Simulation summary

- V2Mn3CoSi2 in R3m, #160, Vac_{Mn}^{0} (site 1 of 3), 32-atom host supercell, chemical potentials taken from the elemental phases: GGA-PBEsol formation energy E_f 1.6 eV
- Sc3Rh2In3 in P-62m, #189, (10-10)-oriented surface, 6.4 Å thick layer: DFT-LDA density of states N(E) averaged over approximately E_F ± 0.2 eV 0.922 states/eV per atom
- NbW2Mo3 in Cmmm, #65, (010)-oriented surface, 4.7 Å thick layer: HSE (remark: doubtful: it includes the strain energy of another functional's geometry) surface energy γ 4.5 J/m^2
- ScInS3, V_{Sc}^{0} in a sheet, 20-site supercell: TASK (remark: doubtful: the cell, or its vacuum, may be too small for this result) largest local spin magnetic moment μ_spin 0.334 μ_B
- VMoNbS6 in Cm, #8: r2SCAN+D3(BJ) mean interlayer spacing ⟨d⟩ 5.995 angstrom
- SnPo in F-43m, #216, (110)-oriented surface, 10.2 Å thick layer: HSE12 theoretical direct gap E_g,dir 1.365 eV
- Li3UO4 in I4/mmm: PBEsol+U V/N 10 Å³/atom
- Ti5TaN6 in C2/m, #12: GGA-PBEsol (remark: without LO-TO splitting) ω_max(Γ) 615 cm⁻¹